1. Sr<sub>4</sub>Se<sub>3</sub>Te in Pmmm: DFT-r2SCAN elastic Debye temperature 254.2 K
2. Cs2MoOF5 in I4mm: PET-OMat-S (machine-learned potential) bulk modulus 12 GPa
3. zircon ScVO<sub>4</sub>, (110) surface, 12.0 Å thick: DFT-HSE06 mean distance to the nearest neighbour 1.762 Å, distance between the film's outermost nuclei 11.48 Å, shortest distance between two atoms 1.677 Å
4. K5HBr4 in I4/mmm, Cs substituting for K (next to 6 Br), 1 in 15: DFT-HSE06 computed widest gap near the Fermi level 4.096 eV, computed gap between filled and empty levels 4.096 eV